Calculated properties

Q: What does DFT (LDA) give for Pb2Ge3C in Cm (remark: without LO-TO splitting)?
A: The highest zone-center phonon is 618 cm⁻¹.

Q: What does DFT-PBEsol give for TaNbCuAl3 in R3m (+2% uniaxial strain along [1-100]) (remark: without LO-TO splitting)?
A: The highest zone-center phonon is 531 cm⁻¹.

Task: estimate the r2SCAN+D3(BJ)-ATM result for SrCaAl4O8 in F-43m (remark: without LO-TO splitting).
Answer: highest zone-center phonon 815 cm⁻¹

Q: What does MACE-MPA-0 (machine-learned potential) give for Au3Ag2 in C2/m (at 2 GPa) (remark: without LO-TO splitting)?
A: The highest zone-center phonon is 142 cm⁻¹.